Calculated properties

| Crystal | Symmetry | System | Method | Result |
|---|---|---|---|---|
| PbCdTe2 | R-3m | +0.5% biaxial strain in the (0001) plane | GGA-PBE | lattice constant a 4.503 Å; lattice constant c 21.76 Å; D_calc 7.496 g/cm³; average nearest-neighbor distance ⟨d_NN⟩ 3.127 Å; shortest Pb–X distance (X in the first shell) 3.263 Å; largest Pb–ligand distance in the first coordination shell 3.263 Å |
| W2SeTe3 | P3m1 | -2.4% uniaxial strain along [11-20] | rev-vdW-DF2 | lattice constant a 3.475 Å; lattice constant c 13.93 Å; D_calc 9.588 g/cm³; average nearest-neighbor distance ⟨d_NN⟩ 2.671 Å; shortest Se–X distance (X in the first shell) 2.560 Å; largest Se–ligand distance in the first coordination shell 2.578 Å |
| Li2P3 | C2/m | at 1.5 GPa | PBE+D3(BJ) | lattice constant a 5.776 Å; lattice constant b 15.06 Å; lattice constant c 4.341 Å; D_calc 2.047 g/cm³; average nearest-neighbor distance ⟨d_NN⟩ 2.244 Å; shortest Li–X distance (X in the first shell) 2.305 Å |
| MgPbBi2 | P4/mmm | -1.2% biaxial strain in the (001) plane | GGA-PBEsol | lattice constant a 3.975 Å; lattice constant c 7.052 Å; D_calc 9.678 g/cm³; average nearest-neighbor distance ⟨d_NN⟩ 3.270 Å; shortest Pb–X distance (X in the first shell) 3.402 Å; largest Pb–ligand distance in the first coordination shell 3.526 Å |